First-principles data

We ran HSE06+D3 on CH6N4O4 (space group P21/c) (at 8 GPa) and found that its longest O bond length in the first coordination shell is 1.252 Å and its relative change in volume ΔV/V_0 is -18.86 %.